- LiAgF6 (R-3): r2SCAN cell volume per atom 11.9 Å3/atom